Calculations on the point defect V_Ta^{0} in TaFeB4 [P6/mmm] (24-atom supercell, referenced to the pure elements) with PET-OMat-S (machine-learned potential) yield an E_form of 2.64 eV.
With MS-PBEl, we obtain for the point defect V_Ir^{0} in Mg3Ir2RhSn3 [P-62m] (27-atom supercell, referenced to the pure elements) (remark: doubtful: it includes the strain energy of another functional's geometry) an E_form of 1.24 eV.